Simulation summary

We ran PBE on GeSc2S2Te2 in I-4m2, no. 119 and found that its orientationally averaged effective hole mass (harmonic average) is 0.244 mₑ.

When tricopper silicide in Fm-3m, no. 225 is calculated with LDA, the density of states within about 0.2 eV of the Fermi energy is 0.219 states/eV per atom and the average Fermi velocity is 11.15 10⁵ m/s.

We ran LAK on ordered In0.5Ga0.5 in Aem2, no. 39 and found that its density of states within about 0.2 eV of the Fermi energy is 0.201 states/eV per atom.

We ran PBE on Pb2ZrHfO6 in P4/mmm and found that its enthalpy of formation is -2.45 eV/atom.